Computed values

According to DFT-r2SCAN, Ag on Nb's site at the top of the slip by 1/2[1-11] on (110) in Nb [Im-3m] has a QTAIM charge of Ag in the site adjacent to the fault plane of -1.05 e, a dNN(Ag), site closest to fault plane of 2.84 Å, a silver Bader net charge away from the fault (bulk-like site) of -1.09 e, a nearest-neighbor distance of Ag far from the fault of 2.911 Å and a V_rel (far from the fault) of -1.1 Å^3.

At the DFT-r2SCAN level, Ag on W's site in amorphous W36Si14N50 (mean over sites) (remark: a learned potential made the glass) shows a net atomic charge of Ag from Bader analysis of 0.14 e, a QTAIM atomic volume of Ag of 16.5 Å^3, a magnetic moment of Ag of 0.0 Bohr magnetons and a separation of the silver atom from its closest neighbor of 2.23 Å.

At the DFT-r2SCAN level, Ag_i in amorphous TaC (inserted into the largest voids, then relaxed, average over sites) (remark: a learned potential made the glass) shows a Bader charge of Ag at the saddle point of the lowest-barrier hop of -0.10 e, a volume assigned to silver by Bader partitioning at the transition state of the lowest-activation-energy hop of 17.2 Å^3, a magnetic moment of Ag at the easiest hop's saddle of 0.0 Bohr magnetons and a distance between Ag and the closest neighboring atom at the saddle point of the lowest-barrier jump of 2.19 Å.

At the DFT-r2SCAN level, an Ag_Mo center in Mo [Im-3m, #229] shows a q_Bader(Ag) of -0.61 e, a local magnetic moment on Ag of 0.0 Bohr magnetons, a V_rel of 1.1 Å^3 and a nearest Ag–Mo separation of 2.79 Å.

At the DFT-r2SCAN level, an Ag_C center in CW2 [P-31m, #162] (energetically preferred site among the inequivalent ones) shows a q_Bader(Ag) of -0.36 e, a local magnetic moment on Ag of 0.0 Bohr magnetons, a V_rel of 12.3 Å^3, a nearest Ag–W separation of 2.49 Å and a nearest Ag–C separation of 2.51 Å.

At the DFT-r2SCAN level, Ag on Ti's site in amorphous Ti38B25N37 (mean over sites) (remark: a learned potential made the glass) shows a net atomic charge of Ag from Bader analysis of 0.23 e, a QTAIM atomic volume of Ag of 16.9 Å^3, a magnetic moment of Ag of 0.0 Bohr magnetons and a separation of the silver atom from its closest neighbor of 2.17 Å.

According to r²SCAN+rVV10, one Ag atom on free-standing pristine monolayer 1H-MoS2, at 4% biaxial tension (at its adsorption site) has a net atomic charge of Ag from Bader analysis of 0.56 e, a closest Ag–S distance of 2.56 Å and a closest Ag–Mo distance of 3.18 Å.

According to r²SCAN+rVV10, lone silver atom on a free-standing one-layer 1T-SnS2 membrane with one missing S atom in the top face (as-landed position, atom supplied from below) has a net atomic charge of Ag from Bader analysis of 0.41 e, a Hirshfeld spin population of Ag, N↑ − N↓ of 0.01 Bohr magnetons, a total magnetic moment of 1 Bohr magnetons, a closest Ag–S distance of 2.37 Å and a closest Ag–Sn distance of 2.89 Å.

According to DFT-r2SCAN, an Ag_Mo center in MoSi2 [I4/mmm, #139] has a q_Bader(Ag) of -0.27 e, a local magnetic moment on Ag of 0.0 Bohr magnetons, a V_rel of 5.9 Å^3, a nearest Ag–Si separation of 2.67 Å and a nearest Ag–Mo separation of 3.21 Å.

According to DFT-r2SCAN, silver diffusing by the vacancy mechanism in NTa [P-6m2, #187] (Ta-site substitutional–vacancy pair, vacancy also on the Ta site) has a Bader charge on Ag at the saddle point of 0.22 e, a μ(Ag) at the transition state of 0.0 Bohr magnetons, a transition-state relaxation volume of -1.8 Å^3, a closest Ag-N contact in the saddle-point configuration of 2.17 Å and a closest Ag-Ta contact in the saddle-point configuration of 2.50 Å.

At the DFT-r2SCAN level, Ag_i in amorphous Ru80P20 (inserted into the largest voids, then relaxed, average over sites) (remark: a learned potential made the glass) shows a net atomic charge of Ag at its resting site from Bader analysis of 0.00 e, an Ag Bader volume at the local minimum of 14.2 Å^3, a m_Ag at the local minimum of 0.0 Bohr magnetons and a distance from Ag to its nearest neighbor at rest of 2.50 Å.

According to r²SCAN (VASP), interstitial Ag atom at an intrinsic stacking fault (ISF) on (111) in Si [Fd-3m, #227] (in the q = +1 charge state) has a net atomic charge of Ag from Bader analysis, lowest-energy site in the fault of 0.1 e, a distance from Ag to its nearest Si neighbour at the most energetically favourable site in the fault of 2.606 Å, a silver Bader net charge away from the fault (bulk-like site) of 0.0 e and a smallest silver–silicon separation well away from the fault of 2.495 Å.

According to r²SCAN+rVV10, lone silver adatom on suspended monolayer graphene with a subnanometre one-ring pore (six C atoms removed) whose 6 edge atoms are each capped by one hydrogen atom (at its adsorption site) has a net atomic charge of Ag from Bader analysis of 0.10 e, a Hirshfeld spin population of Ag, N↑ − N↓ of 0.66 Bohr magnetons, a total magnetic moment of 1 Bohr magnetons and a closest Ag–C distance of 2.41 Å.

At the DFT-r2SCAN level, Ag migration by the interstitial mechanism in TiAlN2 [I41/amd] (an ordered alloy) shows a Bader charge on Ag at the saddle point of 0.09 e, a μ(Ag) at the transition state of 0.0 Bohr magnetons, a transition-state relaxation volume of 27.4 Å^3, a closest Ag-N contact in the saddle-point configuration of 1.95 Å, a closest Ag-Al contact in the saddle-point configuration of 2.05 Å and a closest Ag-Ti contact in the saddle-point configuration of 2.24 Å.

According to DFT-r2SCAN, an extra Ag atom in amorphous TaB2 (relaxed from the largest voids, mean over sites) (remark: a learned potential made the glass) has a Bader charge of Ag at the saddle point of the lowest-barrier hop of -0.23 e, a volume assigned to silver by Bader partitioning at the transition state of the lowest-activation-energy hop of 15.2 Å^3, a magnetic moment of Ag at the easiest hop's saddle of 0.0 Bohr magnetons and a distance between Ag and the closest neighboring atom at the saddle point of the lowest-barrier jump of 2.14 Å.

According to r²SCAN+rVV10, single Ag atom on suspended h-BN monolayer with a tetravacancy centred on one N whose 6 edge atoms are substituted by O (at its adsorption site) has a net atomic charge of Ag from Bader analysis of 0.04 e, a Hirshfeld spin population of Ag, N↑ − N↓ of 0.81 Bohr magnetons, a total magnetic moment of 1 Bohr magnetons, a closest Ag–O distance of 3.04 Å and a closest Ag–B distance of 3.35 Å.

According to DFT-r2SCAN, Ag_i in amorphous Na2Si2O5 (charge state 0, averaged over cells) (remark: a learned potential made the glass) has a QTAIM charge of Ag at the transition state of migration of 0.23 e, a M_tot (migration transition state) of 1 Bohr magnetons, a distance from Ag to its nearest atom at the transition state of migration of 2.20 Å and a transition-state strain energy of the glass matrix for migration of 1.08 eV.

At the DFT-r2SCAN level, Ag_i in amorphous Hf41Si11N48 (inserted into the largest voids, then relaxed, average over sites) (remark: a learned potential made the glass) shows a net atomic charge of Ag at its resting site from Bader analysis of -0.45 e, an Ag Bader volume at the local minimum of 21.6 Å^3, a m_Ag at the local minimum of 0.0 Bohr magnetons and a distance from Ag to its nearest neighbor at rest of 2.31 Å.

At the DFT-r2SCAN level, Ag on W's site at the top of the slip by 1/2[1-11] on (110) in W [Im-3m] shows a QTAIM charge of Ag in the site adjacent to the fault plane of -0.53 e, a dNN(Ag), site closest to fault plane of 2.781 Å, a silver Bader net charge away from the fault (bulk-like site) of -0.51 e, a nearest-neighbor distance of Ag far from the fault of 2.785 Å and a V_rel (far from the fault) of 1.0 Å^3.

According to DFT-r2SCAN, interstitial silver diffusion in B2Ti [P6/mmm, #191] has a Bader charge of Ag in the lowest-energy configuration of -0.87 e, a m_Ag, lowest-energy state of 0.0 Bohr magnetons, a defect-induced volume change upon relaxation, lowest-energy state of 25.5 Å^3, a minimum Ag-B distance in the ground state of 2.00 Å and a minimum Ag-Ti distance in the ground state of 2.49 Å.

At the r²SCAN+rVV10 level, single Ag atom on free-standing monolayer 1H-MoSe2 with a V_MoSe3 vacancy complex (one Mo and three neighbouring Se, cut from the upper face) (as-landed position, atom supplied from below) shows a net atomic charge of Ag from Bader analysis of 0.16 e, a Hirshfeld spin population of Ag, N↑ − N↓ of 0.03 Bohr magnetons, a total magnetic moment of 1 Bohr magnetons, a closest Ag–Se distance of 2.74 Å and a closest Ag–Mo distance of 2.79 Å.

At the DFT-r2SCAN level, Ag_i in amorphous Ru70Ta30 (inserted into the largest voids, then relaxed, average over sites) (remark: a learned potential made the glass) shows a net atomic charge of Ag at its resting site from Bader analysis of -0.47 e, an Ag Bader volume at the local minimum of 16.0 Å^3, a m_Ag at the local minimum of 0.0 Bohr magnetons and a distance from Ag to its nearest neighbor at rest of 2.59 Å.

At the DFT-r2SCAN level, an Ag_i center in beta-N4Si3 (charge -1, atom: Ag with 5 Si at 2.51 to 3.08 Å and 9 N at 2.52 to 2.97 Å, part of the defect) shows a net Bader charge on Ag in the ground state of -0.47 e.

At the r²SCAN+rVV10 level, one Ag atom on suspended single-layer 1T-PtS2 with a closest-spaced pair of V_S, one per face (at its adsorption site) shows a net atomic charge of Ag from Bader analysis of 0.31 e, a Hirshfeld spin population of Ag, N↑ − N↓ of 0.03 Bohr magnetons, a total magnetic moment of 1 Bohr magnetons and a closest Ag–Pt distance of 2.65 Å.